- random zinc-blende Zn0.75Cd0.25Se alloy: r2SCAN meta-GGA lattice parameter (a) 5.782 Å, ⟨d(Cd-Se)⟩ 2.630 Å, ⟨d(Se-Zn)⟩ 2.465 Å
- amorphous Ga-Zn-O with Ga:Zn = 1:5, O atom (bonded to 4 Zn; 3.25 Å from the defect) at interstitial H (charge -1; as a hydroxyl; nearest metals Zn at 2.4 Å, Zn at 2.4 Å, Zn at 2.6 Å, Zn at 2.6 Å and Zn at 3.3 Å): HSE06 on r2SCAN geometries (remark: such values missed their lab check; a learned potential made the glass; it may ionize in a larger cell; metals trap two of the electrons, and in HSE06 such forms are almost never as stable as charge +1; includes a lasting rearrangement of the glass; the sign means little, as η is near 1) C_Q(¹⁷O) -2.56 MHz
- silicon (100)-(2×1) surface with one NH2 group and one hydrogen atom per dimer and the groups lined up on one side of the row, band of the symmetric N-H stretch of NH2 bonded to Hf and Si (one mode per cell) at the reacting site after the step N-H* + HfCl4 → N-HfCl3* + HCl, slab model with a cell area of 1.2 nm²: rev-vdW-DF2 (remark: the product may have lower forms) mean length of the bonds involved in the stretch 1.030 Å
- polar orthorhombic (Pca21) ZrO2 with Gd on 6.25% of the cation sites and compensating vacancies on 1.56% of the O sites, biaxially strained (+1%) (001) film, single Zr30Gd2O63 SQS, coherent polarization reversal through the tetragonal structure: HSE06 on r2SCAN+rVV10 geometries (remark: 4f levels left out) calculated bandgap (at the transition state) 5.3 eV